At the DFT-r2SCAN level, a Zn atom (bonded to 4 O; 2.46 Å from the defect) at interstitial H (charge -1; as H on metal; nearest metals Ga at 1.6 Å, Zn at 2.3 Å, Zn at 2.5 Å, In at 3.1 Å and Ga at 3.1 Å) in a-InGaZnO4 (cooling rate 270 K/ps) (remark: not checked against measurements; a learned potential made the glass; usually not the lowest form at this charge; without the cell's charged background, about 0.2 eV higher per unit of positive charge; with the core hole its sign may differ) shows a Zn 1s XPS binding energy shift (initial-state approximation) referenced to the mean of all Zn sites in the defect-free film of 0.09 eV and an initial-state Zn 1s core-level binding energy shift relative to the same atom in the defect-free structure of 0.08 eV.